{"compound": "oxygen-vacancy–chlorine complex near the interface of amorphous-Al2O3-capped monolayer MoS2", "system": "1.5 Å into the amorphous Al2O3 from interface 1", "method": "HSE06+D3(BJ)", "remark": "one site in one model; not checked against measurements", "binding energy with respect to atomic Cl (positive = exothermic binding), q = +1 → +1 [eV]": 5.70}
{"compound": "vacant N site with Cl introduced at the defect near the boundary between Si3N4 and (001)-oriented Si", "system": "0.1 Å into the Si from interface 1", "method": "HSE", "remark": "one site in one model; the defect moves or rebonds away from this site; includes a wider rearrangement of the stack; not checked against measurements", "binding energy with respect to atomic Cl (positive = exothermic binding), q = 0 → 0 [eV]": 3.73, "energy gained on binding a free chlorine atom when the Fermi level lies at silicon mid-gap [eV]": 3.73, "E_bind (isolated Cl atom reference, EF = E_CBM(Si), > 0 if bound) [eV]": 3.41}
{"compound": "Cl added to a Ga dangling bond backed by two As and one O, near the interface between Al2O3 and the cation-terminated (001) face of In0.5Ga0.5As", "system": "0.3 Å into the In0.5Ga0.5As from interface 2, the lower cation-terminated (001) face of In0.5Ga0.5As against Al2O3", "method": "r²SCAN", "remark": "one site in one model; the site was built around H, so may be tight; a lower structure may be missing; the passivant also bonds to other atoms; not checked against measurements", "binding energy with respect to atomic Cl (positive = exothermic binding), q = 0 → 0 [eV]": 4.06, "E_bind(Cl) (relative to the isolated atom, εF at the VBM of In0.5Ga0.5As, positive if exothermic) [eV]": 3.19, "Cl binding energy relative to the gas-phase atom (positive when bound, EF midway between the VBM and CBM of In0.5Ga0.5As) [eV]": 3.28, "energy gain on capture of a neutral Cl atom from vacuum (Fermi level at the In0.5Ga0.5As conduction-band minimum, positive if exothermic) [eV]": 3.38}
{"compound": "Ge dangling bond (backed by three Si) with added Cl near the interface of SiO2 on relaxed Si0.75Ge0.25(001)", "system": "0.6 Å into the Si0.75Ge0.25 from interface 2", "method": "r²SCAN", "remark": "one site in one model; the site was built around H, so may be tight; a lower structure may be missing; not checked against measurements", "binding energy with respect to atomic Cl (positive = exothermic binding), q = 0 → 0 [eV]": 3.25, "E_bind(Cl) (relative to the isolated atom, εF at the VBM of Si0.75Ge0.25, positive if exothermic) [eV]": 3.25, "Cl binding energy relative to the gas-phase atom (positive when bound, EF midway between the VBM and CBM of Si0.75Ge0.25) [eV]": 2.98, "energy gain on capture of a neutral Cl atom from vacuum (Fermi level at the Si0.75Ge0.25 conduction-band minimum, positive if exothermic) [eV]": 2.65}
{"compound": "oxygen-vacancy–chlorine complex near the interface of amorphous-HfO2-capped monolayer MoS2", "system": "1.1 Å into the amorphous HfO2 from interface 1", "method": "HISS", "remark": "one site in one model; the defect moves or rebonds away from this site; a lower structure may be missing; not checked against measurements", "atomic Cl binding energy (positive if bound), EF at the VBM of single-layer MoS2 [eV]": 0.60, "atomic Cl binding energy (positive if bound), EF at mid-gap of single-layer MoS2 [eV]": 1.67, "binding energy (positive if bound) relative to a free Cl atom, Fermi level at the CBM of monolayer MoS2 [eV]": 2.74}
{"compound": "Ge dangling bond backed by Si_2Ge, with added Cl, in the interface region of SiO2 on a strain-relaxed Si0.25Ge0.75(001) substrate", "system": "1.4 Å into the Si0.25Ge0.75 from interface 1", "method": "HSE", "remark": "one site in one model; the site was built around H, so may be tight; a lower structure may be missing; not checked against measurements", "binding energy with respect to atomic Cl (positive = exothermic binding), q = 0 → 0 [eV]": 2.89, "E_bind(Cl) (relative to the isolated atom, εF at the VBM of Si0.25Ge0.75, positive if exothermic) [eV]": 2.89, "Cl binding energy relative to the gas-phase atom (positive when bound, EF midway between the VBM and CBM of Si0.25Ge0.75) [eV]": 2.89, "energy gain on capture of a neutral Cl atom from vacuum (Fermi level at the Si0.25Ge0.75 conduction-band minimum, positive if exothermic) [eV]": 2.57}